bare Ru(0001), gain peak (mostly the umbrella of CH3 bonded to C) in the infrared difference spectrum (after less before, reacting groups only, field normal to the surface, 20 cm-1 line width) of the step Cu(acac)2 → Cu(acac)* + acac*, 1.0 nm² cell
functional: r2SCAN+rVV10
remark: such values missed their lab check in r2SCAN+rVV10; the product may have lower forms
harmonic normal-mode frequency: 1359 1/cm

bare Pt(111), ordered monolayer of the phosphonic acid C6H7O3P (R-PO(OH)2 → RPO3H* + ½ H2, R = phenyl)
functional: r2SCAN+rVV10 on rev-vdW-DF2 geometries
remark: this kind of calculation missed its lab check; at one density or more, includes a rearrangement of the surface
grafting density giving the lowest per-molecule energy (of 3.75, 4.28 and 5): 5.00 molecules/nm²

HfSiO4 (space group I41/amd), F on O's site next to Y on Hf's site, charge +1, spin 1/2, about Cs symmetry
functional: PBEsol on HSE06 geometries
total spin population on the F atoms: 0.00 electrons
total spin population on the Hf atoms: -0.02 electrons
total spin population on the O atoms: 1.04 electrons
total spin population on the Si atoms: -0.02 electrons
total spin population on the Y atoms: 0.00 electrons

amorphous SiO2 with 4.1 OH/nm², band of the symmetric Si-O stretch of O bonded to C and Si (mixed with the symmetric Si-O stretch of O bonded to two Si; motion of the slab's own bonds; one mode per cell) at the reacting site after the step O-H* + Si(nPr)(OMe)3 → O-Si(OMe)3* + C3H8, 1.5 nm² per periodic cell
functional: rev-vdW-DF2
remark: not checked against measurements; one small patch, and a learned potential made the glass; the product may have lower forms; less sure, as it couples to atoms that were held
infrared intensity per cell for polarization perpendicular to the surface: 2.8 km/mol

polar Pca2₁ ZrO2 with cation-site fractions of 3.12% Si and 3.12% Sn, fully relaxed Zr30SiSnO64 supercell, one special quasi-random structure
functional: r2SCAN+rVV10
mean Bader charge on Si atoms: 3.29 e
mean Bader charge on Zr atoms: 2.69 e
mean Bader charge on Sn atoms: 2.60 e
mean Bader charge on O atoms: -1.35 e

(-111) facet of monoclinic HfO2 hydroxylated to 2.3 terminal and 2.3 bridging OH sites per nm², band of the bend of CH bonded to two C and Hf (mixed with the bend of OH bonded to two Hf; the 6th highest in wavenumber of 6 such; 7 modes per cell) at the reacting site after the step O-H* + HfCp2Cl2 → O-Hf(C5H5)2Cl* + HCl, 1.3 nm² per periodic cell
functional: rev-vdW-DF2
remark: such values missed their lab check in r2SCAN+rVV10; the product may have lower forms
mean harmonic wavenumber weighted by IR intensity: 797 1/cm

diffusion of the pair of substitutional Ta and a vacancy on Si sites along the (112)[1-10] symmetric tilt grain boundary in C11b WSi2
functional: RPBE
remark: not checked against measurements; may depend on the cell's width
energy barrier to migration along [1-10]: 3.07 eV
migration barrier along the easiest direction, referenced to bulk: 1.75 eV
migration barrier in the easiest direction minus the bulk's, plus the segregation energy: -0.81 eV

an As vacancy near the interface of Al2O3 on As-terminated In0.5Ga0.5As(001), 3.8 Å into the In0.5Ga0.5As from interface 1, the upper As-terminated (001) face of In0.5Ga0.5As against Al2O3, at a site bonded to 2 Ga + 2 In
functional: HSE06 hybrid DFT
remark: one site in one model; a metastable level; this method missed its lab check; includes rebonding
ET,vert(+3→+2) − EV(In0.5Ga0.5As): 0.69 eV
energy gained by relaxing the defect in charge state +2 from the geometry of charge state +3: 0.55 eV
ΔQ between the relaxed geometries of charge states +3 and +2: 7.0 amu^½ Å

GaN, manganese–fluorine defect pair (Mn_Ga–F_i), charge +1, spin 1, about Cs symmetry, nucleus: Mn with 1 F at 1.85 Å and 4 N at 1.87 to 1.91 Å, part of the defect and with the most spin
functional: PBEsol on HSE06 geometries
remark: may be spin-contaminated
local spin population from Voronoi analysis: 2.008 electrons

alpha-Al2O3 (space group R-3c), C on Al's site next to Cl on O's site, charge +1, spin 1/2, about C1 symmetry, nucleus: O with 1 C at 1.35 Å and 2 Al at 1.87 to 2.17 Å, 1.35 Å from the atom with the most spin
functional: r2SCAN on HSE06 geometries
remark: in a test radical the isotropic part was over 25% off the all-electron value
isotropic ¹⁷O hyperfine constant A_iso: -30.6 MHz
axial component of the ¹⁷O hyperfine tensor, (A∥ − A_iso)/2: -10.7 MHz

reaction IrCl(CO)3* → IrCl(CO)2* + CO* on Si-terminated IrSi(011) (axes b < a < c) precovered with 7.6 Cl per nm², slab cell with a surface area of 1.57 nm²
functional: r2SCAN+rVV10//rev-vdW-DF2
remark: the same calculation in rev-vdW-DF2 missed its lab check on clean surfaces' barriers; the layer rearranges into a higher form than its reference, and a lower one may exist
transition-state energy referenced to the vapour-phase reactant: -0.65 eV
change in transition-state energy from the clean surface, with both energies relative to the gas: 2.76 eV

adatom-reconstructed clean Ge(111)-2×2, reaction SiH2I2(g) → SiH2I* + I* (dissociative adsorption; SiH2I goes to the Ge rest atom and I to the Ge adatom) at an adatom and the nearest rest atom (bare Ge and bare Ge), in-plane supercell area 1.66 nm²
functional: rev-vdW-DF2//r2SCAN+rVV10
remark: r2SCAN+rVV10 missed its lab check on barriers
Ea (relative to the adsorbed state): 0.20 eV
saddle-point energy relative to the separated reactants: -0.32 eV
backward reaction barrier: 1.03 eV
energetic span δE, max(Ej − Ei) with state j after state i: 0.20 eV

a free-standing (010) film of 2 cation layers cut from polar orthorhombic (Pca21) Hf0.5Zr0.5O2, polar axis c, Hf and Zr in alternate planes, with 2 H2O taken up on each face per 27 Å² cell
functional: HSE06 on r2SCAN+rVV10 geometries
remark: not checked against measurements
total energy referenced to the bulk monoclinic (P21/c) crystal and isolated H2O molecules at T = 0 K: 19.3 meV per cation

rutile TiO2 with 2 In for Ti and 1 W for Ti in 16 formula units, lowest arrangement found, stress-free, space group P1, the ideal rutile cell's axes a ≤ b
functional: PBEsol on r2SCAN+rVV10 geometries
remark: this method missed its lab check; the rutile cell can't hold a distortion that may lower it
aa component of the electronic dielectric tensor: 6.67
ε^∞_bb: 6.67
clamped-ion dielectric constant in the c direction: 7.77

individual Zn atom on an uncovered InP(110) substrate
functional: DFT (PBEsol)
remark: the same calculation in r2SCAN+rVV10 missed its lab check on metal adatoms; the adatom is metastable, as it's lower once it enters or rearranges the surface
energy of adsorption from the free atom (negative for stable adsorption): -1.010 eV

amorphous In-Ga oxide (In:Ga = 1:2), O atom (bonded to 3 In and 1 Ga; 3.75 Å from the defect) at an O vacancy (charge +2; the missing O was bonded to 2 In and 1 Ga; nearest metals Ga at 2.0 Å, In at 2.1 Å, In at 2.5 Å, In at 3.0 Å and In at 3.2 Å)
functional: r2SCAN meta-GGA
remark: not checked against measurements; a learned potential made the glass; without the cell's charged background, about 0.2 eV higher per unit of positive charge; with the core hole its sign may differ
initial-state O 1s core-level shift (CLS) from the mean O binding energy in the defect-free film: 0.43 eV
initial-state O 1s core-level shift (CLS) from the same atom's binding energy in the pristine structure: 0.51 eV

orthorhombic (Pca2_1) HfO2(111) ferroelectric capacitor with Ru(0001) electrodes at zero bias, 6 cation planes thick, hcp Ru strained to fit the film, abrupt single-domain model, polarization counted from cubic fluorite, with 1/2 H added for each outermost cation at its top interface, polarized away from the top interface
functional: r2SCAN+rVV10
remark: not checked against measurements; includes any change in the interface's reconstruction
H incorporation energy at the interface vs. the stoichiometric interface and H2 at 0 K (uncorrected): -0.38 eV per H added

a-In-Zn-O (cation ratio In:Zn = 1:5), O atom (neighbours Zn at 2.03 Å (which has 4 O), In at 2.15 Å (5 O), In at 2.21 Å (5 O), In at 2.28 Å (6 O); 2.7 Å from the defect) at an O vacancy (charge 0; the missing O was bonded to 1 In and 3 Zn; nearest metals Zn at 1.7 Å, Zn at 1.8 Å, Zn at 2.1 Å, In at 2.2 Å and Zn at 2.9 Å), spectrum broadened by 1 eV, photon energies calibrated using the experimental ZnO peak
functional: r2SCAN with a full core hole
remark: such values missed their lab check; a learned potential made the glass; it may ionize in a larger cell
onset energy of the oxygen K-edge NEXAFS spectrum at the 0.25 Mb level: 531.26 eV
O K-edge XAS centroid (528–548 eV): 538.17 eV
energy of the 1st of 3 peaks in the oxygen K-edge X-ray absorption spectrum: 532.6 eV
O K-edge photoabsorption peak location (no. 2 of 3): 537.9 eV
position of the 3rd of 3 oxygen K-edge X-ray absorption peaks: 542.2 eV

reaction Ir(CH2CHCH2)(CO)3(g) + 17/2 O3(g) → Ir(s) + 3 CO2(g) + 3 CO(g) + 17/2 O2(g) + 5/2 H2O(g)
functional: ωB97M(2) with measured sublimation enthalpies
remark: the same calculation in ωB97M-V missed its lab check
reaction enthalpy ΔH at T = 298 K: -32.71 eV

orthorhombic Mo2C (space group Pbcn, #60), tin interstitial migration, axes a < c < b
functional: PBEsol on r2SCAN geometries
remark: not checked against measurements
activation energy for migration in the [001] direction: 0.71 eV
3D migration barrier: 2.09 eV
solution energy at the highest saddle point, relative to bulk Sn: 8.25 eV

hexagonal La2O3 (space group P-3m1, #164), silicon substituting for lanthanum (Si_La), charge 0, spin 1/2, about Cs symmetry, nucleus: La with 7 O at 2.37 to 2.84 Å, 3.92 Å from the atom with the most spin
functional: r2SCAN on HSE06 geometries
remark: this charge is never the stable one; probably depends on the cell's size
local spin population from Voronoi analysis: 0.047 electrons

reaction SiF* + H* → HF* + Si* on Si-terminated ZrSi2(021) (axes c < a < b)
functional: optB88-vdW//rev-vdW-DF2
remark: not checked against measurements
ΔEr (each adsorbed species calculated separately): 1.59 eV

TiSi2 (space group Fddd), randomly placed Zn atoms on Si sites, 2.9 per 100 lattice sites, or 4% of the Si sites
functional: LDA on PBEsol geometries
N(EF): 0.43 states/(eV atom)

clean W(110) surface, surface W atom (bonded to 10 W, and to 2 C of the adsorbate; 0.1 Å above the adsorbate-free surface's top heavy atom) beside intact adsorbed C2H4, surface coverage 0.88 nm⁻²
functional: PBEsol ΔSCF on r2SCAN+rVV10 geometries
remark: its lab check passed, but had no case like this
W 4f7/2 binding energy (referenced to the Fermi level, calibrated to one measured line): 31.32 eV
tungsten 4f7/2 core-electron binding energy shift (ΔCEBE) from the same level in the substrate: -0.08 eV